First-principles data

| formula | case | functional | remark | ⁶⁷Zn NMR quadrupolar coupling parameter C_Q [MHz] | quadrupolar asymmetry |
|---|---|---|---|---|---|
| amorphous InGaZnO4 (cooled at 270 K/ps) | Zn atom (bonded to 4 O at 1.97 to 2.02 Å), defect-free, quenched sample 2 | DFT (r2SCAN) | such values missed their lab check; a learned potential made the glass | 13.0 | 0.72 |